DFT results

1. disordered RuO2 layer on Ru(0001), with 3.8 OH per nm² (a model of ruthenium's native oxide), reaction [C4H9O3P]H* + Ru(EtCp)2 → [C4H9O3P]Ru(EtCp)* + EtCpH (Ru(EtCp)2 = bis(ethylcyclopentadienyl)ruthenium) at a full inhibitor layer of butylphosphonic acid (bound by BuPO3H2 + OH* → PC4H10O3* + H2O; 3.8 per nm²), less one molecule per cell,, 1.57 nm² cell: r2SCAN+rVV10 (remark: not checked against measurements; its electronic state is in doubt; one patch of a glass that a learned potential made; the reference layer relaxed to a lower form) ΔE, separated reactants → adsorbed products 0.35 eV, reaction energy from the separated reactants to the separated products 1.27 eV
2. clean (110) surface of tungsten, reaction Ru(tmm)(CO)3 → C7H5O3Ru* + H* (by C-H scission; Ru(tmm)(CO)3 = tricarbonyl(trimethylenemethane)ruthenium) at a full inhibitor layer of ethanol (bound by EtOH → C2H5O* + ½ H2; 6.7 per nm²), 1.48 nm² cell: r2SCAN+rVV10 (remark: not checked against measurements; the inhibitors move aside, over an unknown barrier; the top may be a constrained point on the way into the layer) E<sub>TS</sub> relative to the separated reactants 2.60 eV
3. amorphous Si<sub>3</sub>N<sub>4</sub> with 4.3×10¹⁴ cm⁻² NH<sub>2</sub> and 4.3×10¹⁴ cm⁻² NH, reaction N-H* + HfCl4 → N-HfCl3* + HCl at a full inhibitor layer of (3-aminopropyl)triethoxysilane (bound by APTES → SiC9H22NO3* + H*; 1.7 per nm²), less one molecule per cell,, 1.16 nm² cell: r2SCAN+rVV10 (remark: not checked against measurements; its edge-sharing tetrahedra may be unusually reactive; one patch of a glass that a learned potential made; the slab has a lower form) ΔE, separated reactants → adsorbed products -1.64 eV
4. TiN(100) (clean surface), reaction Ru(EtCp)2 → C14H17Ru* + H* (by C-H scission, on the surface's metal atoms; Ru(EtCp)2 = bis(ethylcyclopentadienyl)ruthenium) at a full inhibitor layer of diethyl sulfide (bound by Et2S → C2H5S* + C2H5*; 2.2 per nm²), less one molecule per cell,, 1.78 nm² cell, gas at 10 Pa: transition-state theory on rev-vdW-DF2//r2SCAN+rVV10 (remark: not checked against measurements; assumes that the H is carried off; no saddle was found; other bonds change too; the inhibitors move aside, over an unknown barrier; the products lie above the transition state; with estimated vibrations) log10 of the site-normalized net reaction rate in s⁻¹ at 150 °C, with competing channels neglected -2.5, log10 of the site-normalized net reaction rate in s⁻¹ at 250 °C, with competing channels neglected -2.2, log10 of the site-normalized net reaction rate in s⁻¹ at 350 °C, with competing channels neglected -2.0
5. bare C54-TiSi2(001), reaction C2H5O* → C2H5* + O* at a full inhibitor layer of ethanol (bound by EtOH → C2H5O* + H*; 5.1 per nm²), 1.57 nm² cell: r2SCAN+rVV10 (remark: other bonds change too; the slab has a lower form) d<sub>TS</sub>(O–C) of the bond cleaved in the reaction 2.20 Å, lower bound on the imaginary frequency of the transition state 420 cm-1
6. bare Ir(111), reaction Ru(EtCp)2 → Ru(EtCp)* + EtCp* (Ru(EtCp)2 = bis(ethylcyclopentadienyl)ruthenium) at a full inhibitor layer of aniline (bound by aniline → aniline*; 1.3 per nm²), less one molecule per cell,, 1.59 nm² cell, gas at 10 Pa: transition-state theory on optB88-vdW//r2SCAN+rVV10 (remark: not checked against measurements; from a constrained structure, not a true saddle; with estimated vibrations) log10 of the backward rate constant (s⁻¹) at 250 °C 4.2, log10 of the reaction probability per surface collision at 250 °C 0.0
7. Si(100) (2×1) reconstructed surface with every dimer atom capped by one H, reaction Si-H* + Ru(acac)2(CO)2 → Si-Ru(acac)(CO)2* + Hacac (Ru(acac)2(CO)2 = bis(acetylacetonato)dicarbonylruthenium), 2.36 nm² cell: r2SCAN+rVV10 (remark: this method missed its lab check on barriers; the saddle may be that of another motion) ΔE‡ (from the adsorbed state) 1.53 eV, E<sub>TS</sub> relative to the separated reactants 0.95 eV
8. clean (110) surface of molybdenum, reaction InCp → In* + C5H5* (InCp = (cyclopentadienyl)indium) at a full inhibitor layer of (dimethylamino)trimethylsilane (bound by SiMe3(NMe2) → SiC5H14N* + ½ H2; 2.0 per nm²), 1.54 nm² cell, gas at 10 Pa: transition-state theory on rev-vdW-DF2//r2SCAN+rVV10 (remark: not checked against measurements; a higher saddle may lie on the way; from a constrained structure, not a true saddle; the inhibitors move aside, over an unknown barrier; the top may be a constrained point on the way into the layer; with estimated vibrations) log10 of the site-normalized net reaction rate in s⁻¹ at 150 °C, with competing channels neglected -4.3, log10 of the site-normalized net reaction rate in s⁻¹ at 250 °C, with competing channels neglected -3.5, log10 of the site-normalized net reaction rate in s⁻¹ at 350 °C, with competing channels neglected -3.0
9. clean (110) surface of copper, reaction Hf(NMe2)4 → C8H23HfN4* + H* (by C-H scission; Hf(NMe2)4 = tetrakis(dimethylamido)hafnium) at a full inhibitor layer of aniline (bound by aniline → C6H6N* + ½ H2; 3.7 per nm²), 1.08 nm² cell: r2SCAN+rVV10 net Bader charge of the reacting C atom at the TS 0.57 e, net Bader charge of the reacting H atom at the TS -0.27 e
10. amorphous HfO<sub>2</sub> surface bearing 6.7 OH groups per nm², reaction O-H* + Hf(NMe2)4 → O-Hf(NMe2)3* + HNMe2 (Hf(NMe2)4 = tetrakis(dimethylamido)hafnium) at a full inhibitor layer of p-toluidine (bound by toluidine + OH* → C7H8N* + H2O; 4.2 per nm²), 1.19 nm² cell, gas at 10 Pa: transition-state theory on optB88-vdW//r2SCAN+rVV10 (remark: not checked against measurements; from a constrained structure, not a true saddle; one patch of a glass that a learned potential made; the final products' energy is unknown; with estimated vibrations) log10 of the site-normalized net reaction rate in s⁻¹ at 150 °C, with competing channels neglected -66.9, log10 of the site-normalized net reaction rate in s⁻¹ at 250 °C, with competing channels neglected -55.2, log10 of the site-normalized net reaction rate in s⁻¹ at 350 °C, with competing channels neglected -47.2
11. (101) surface of α-cristobalite SiO<sub>2</sub> at a coverage of 4.9 NH<sub>2</sub> nm⁻², reaction N-H* + Hf(MeCp)2Me(OMe) → N-Hf(MeCp)2(OMe)* + CH4 (Hf(MeCp)2Me(OMe) = methoxo(methyl)bis(methylcyclopentadienyl)hafnium), 1.63 nm² cell: optB88-vdW//r2SCAN+rVV10 (remark: not checked against measurements; the slab has a lower form; the surface is metastable, as it has a lower form) ΔE, separated reactants → adsorbed products -2.04 eV, reaction energy from the separated reactants to the separated products -1.74 eV, desorption energy E<sub>des</sub> of the gas-phase product 0.31 eV
12. bare cubic TaN(100), distorted, reaction SiMe2(NMe2)2 → C6H17N2Si* + H* (by C-H scission, with the H going to the surface's N; SiMe2(NMe2)2 = bis(dimethylamino)dimethylsilane), 1.54 nm² cell: optB88-vdW//r2SCAN+rVV10 (remark: r2SCAN+rVV10 missed its lab check on barriers; a structure isn't fully relaxed; its electronic state is in doubt; the ideal slab's distortion is peculiar to this cell) ΔE‡ (from the adsorbed state) 0.93 eV, E<sub>TS</sub> relative to the separated reactants -1.30 eV
13. H-terminated Ru(0001) with one H atom in every fcc hollow, reaction Hf(MeCp)2Me(OMe) → C14H19HfO* + H* (by C-H scission; Hf(MeCp)2Me(OMe) = methoxo(methyl)bis(methylcyclopentadienyl)hafnium), 1.01 nm² cell: RPBE//r2SCAN+rVV10 (remark: r2SCAN+rVV10 missed its lab check on barriers) E<sub>TS</sub> relative to the separated reactants 2.41 eV
14. amorphous MoO3 with 4.1 OH per nm² (a model of molybdenum's native oxide), reaction O-H* + Ru(EtCp)(dmpd) → O-Ru(EtCp)* + Hdmpd (Ru(EtCp)(dmpd) = (2,4-dimethylpentadienyl)(ethylcyclopentadienyl)ruthenium), 1.46 nm² cell, gas at 10 Pa: transition-state theory on rev-vdW-DF2//r2SCAN+rVV10 (remark: this method missed its lab check on sticking probabilities; an upper limit; from a constrained structure, not a true saddle; one patch of a glass that a learned potential made; with estimated vibrations) log10 of the reaction probability per surface collision at 250 °C -4.0
15. Si0.5Ge0.5(100)-(2×1), with one H on each dimer atom, reaction Si-H* + MoOCl4 → Si-(MoOCl4·H)*, 1.22 nm² cell: r2SCAN+rVV10 (remark: one random arrangement of the alloy) bond distance of the new H-Mo bond in the final state 1.66 Å, bond distance of the new O-Si bond in the final state 1.67 Å
16. clean (111) surface of rhodium, tricarbonyl(trimethylenemethane)ruthenium adsorbed on a full inhibitor layer of aniline (bound by aniline → C6H6N* + ½ H2; 3.0 per nm²), 0.99 nm² cell, gas at 10 Pa: transition-state theory on optB88-vdW//r2SCAN+rVV10 (remark: not checked against measurements; its electronic state is in doubt; r2SCAN+rVV10's magnetism here may be an artefact; with estimated vibrations) log10(equilibrium coverage) of the molecularly adsorbed species at 250 °C, as a fraction of sites and with reactions neglected -5.7